Simulation summary

Formula; Space group; Functional; Remark; Highest zone-center phonon frequency [cm⁻¹]
rhombohedral HgMgS2; R3m; r2SCAN; without LO-TO splitting; 332